Simulation summary

At the spin-polarised G0W0@r2SCAN level, Mn2CaSb2 in P-3m1 (start: r²SCAN) shows an energy separation from the CBM up to the lowest empty d state in one-shot GW on r2SCAN of 0.00 eV.
At the spin-polarised G0W0@r2SCAN level, MnNaSb in P4/nmm (start: r²SCAN) shows an energy separation from the CBM up to the lowest empty d state in one-shot GW on r2SCAN of 0.00 eV.